Calculated properties

1. amorphous As31Se69: r2SCAN+rVV10 (remark: a learned potential made the glass) harmonic heat capacity (100 K) 0.227 J/(g K), harmonic heat capacity (150 K) 0.268 J/(g K), harmonic heat capacity (200 K) 0.288 J/(g K), harmonic heat capacity (250 K) 0.299 J/(g K), harmonic heat capacity (300 K) 0.305 J/(g K), harmonic heat capacity (400 K) 0.312 J/(g K)
2. a-In0.35Sn0.35Ge0.3Ox: r2SCAN+rVV10 (remark: a learned potential made the glass) harmonic heat capacity (500 K) 0.470 J/(g K), harmonic heat capacity (600 K) 0.487 J/(g K)
3. amorphous Nb70Si22Ta8 oxide: r2SCAN+rVV10 (remark: a learned potential made the glass; the cells have voids) harmonic heat capacity (500 K) 0.587 J/(g K), harmonic heat capacity (600 K) 0.612 J/(g K)
4. a-Hf0.3Zr0.25Ti0.23Al0.22Ox: r2SCAN+rVV10 (remark: a learned potential made the glass) harmonic heat capacity (100 K) 0.158 J/(g K), harmonic heat capacity (150 K) 0.250 J/(g K), harmonic heat capacity (200 K) 0.326 J/(g K), harmonic heat capacity (250 K) 0.384 J/(g K), harmonic heat capacity (300 K) 0.427 J/(g K), harmonic heat capacity (400 K) 0.483 J/(g K)
5. amorphous yttrium hafnium lanthanum oxynitride (Y0.39Hf0.38La0.23O0.759N0.621): r2SCAN+rVV10 (remark: a learned potential made the glass) harmonic heat capacity (100 K) 0.144 J/(g K), harmonic heat capacity (150 K) 0.206 J/(g K), harmonic heat capacity (200 K) 0.251 J/(g K), harmonic heat capacity (250 K) 0.283 J/(g K), harmonic heat capacity (300 K) 0.306 J/(g K), harmonic heat capacity (400 K) 0.334 J/(g K)
6. Fe0.61Y0.21Si0.18 amorphous alloy: r²SCAN (remark: a learned potential made the glass) harmonic heat capacity (500 K) 0.420 J/(g K), harmonic heat capacity (600 K) 0.424 J/(g K)
7. a-Ti0.54Nb0.4Hf0.06Ox: r2SCAN+rVV10 (remark: a learned potential made the glass) harmonic heat capacity (500 K) 0.645 J/(g K), harmonic heat capacity (600 K) 0.669 J/(g K)
8. amorphous Fe64Ni18B10Ta8: r²SCAN (remark: a learned potential made the glass) harmonic heat capacity (100 K) 0.206 J/(g K), harmonic heat capacity (150 K) 0.281 J/(g K), harmonic heat capacity (200 K) 0.322 J/(g K), harmonic heat capacity (250 K) 0.346 J/(g K), harmonic heat capacity (300 K) 0.362 J/(g K), harmonic heat capacity (400 K) 0.378 J/(g K)